Simulation summary

Compound & System & Theory & Length of the N-N bond cleaved in the reaction [Å] & MBO(N–N), bond broken by the reaction & Ir···N separation for the shorter bond made in the reaction [Å] & Iridium–nitrogen Mayer bond order for the shorter bond formed during the reaction & Ir–N distance for the longer bond formed in the reaction [Å] & Bond order from Mayer analysis of the longer Ir–N bond formed on going from reactants to products \\
\hline
reactant complex (RC) of the oxidative addition IrH(PF$_3$)$_3$(g) + N$_2$H$_4$(g) → IrH(NH$_2$)$_2$(PF$_3$)$_3$(g) & singlet & ωB97X-D3(BJ) & 1.43 & 1.05 & 2.26 & 0.35 & 3.12 & 0.00 \\